AgCuIn2S4 in I-4 was studied in PET-OMAD-S (machine-learned potential), where its volume per atom equals 22 Å³ per atom. SrZrN2 in R-3m was studied in r2SCAN meta-GGA, where its volume per atom equals 15 Å³ per atom. Pb3SnS4 in R-3m (+2.4% biaxial strain in the (0001) plane, other dimensions held) was studied in r2SCAN meta-GGA, where its lowest zone-center optical phonon frequency (negative if imaginary) equals -81.67 cm-1. Within DFT (PBEsol), TiNbMo4 in P-3m1 is found to have a volume per atom of 16 Å³ per atom.